Q: What does DFT (PBE) give for Y at the Hf position in C15 W2Hf (1 in 8) (remark: doubtful: it includes the strain energy of another functional's geometry)?
A: The substitutional energy is 1.25 eV.

Q: What does DFT (PBEsol) give for Cl at the S position in zinc-blende ZnS (space group #216) (1 in 16) (remark: doubtful)?
A: The substitutional energy is 1.74 eV.

Q: What does PET-OMAD-S (machine-learned potential) give for Zn at the In position (next to 3 As and 1 Sb) in AlInSbAs (space group #156) (1 in 9)?
A: The substitutional energy is 0.13 eV.

Q: What does PBE+rVV10L give for Li at the Cu position in CuAl2 (space group #164) (under +2% of biaxial strain in the (0001) plane ({111} on the underlying cubic axes), 1 in 9) (remark: doubtful: it includes the strain energy of another functional's geometry)?
A: The substitutional energy is 0.09 eV.

Q: What does DFT (PBE) give for Ge at the Ga position in zinc-blende GaN (1 in 27) (remark: doubtful)?
A: The substitutional energy is 1.74 eV.

Q: What does MACE-MPA-0 (machine-learned potential) give for P at the N position in Zr3CN (space group #161) (1 in 6)?
A: The substitutional energy is 1.57 eV.

Q: What does DFT-LDA give for Al at the Sn position in SnSi3C4 (space group #215) (1 in 8)?
A: The substitutional energy is -0.93 eV.

Task: estimate the MACE-MPA-0 (machine-learned potential) result for As at the Te position in Be4Te3Se (space group #215) (1 in 12).
Answer: substitutional energy 0.64 eV